| Crystal | Space group | Theory | Result |
|---|---|---|---|
| CdAsP | No. 96 | DFT-r2SCAN | mass density 4.74 g/cm3; ΔE vs. competing phases 26 meV/atom; E_coh 2.59 eV/atom |
| LaSnH | Cmcm | DFT-r2SCAN | mass density 6.73 g/cm3; ΔE vs. competing phases -47 meV/atom; E_coh 4.01 eV/atom; density of states at the Fermi level 0.23 per eV per atom |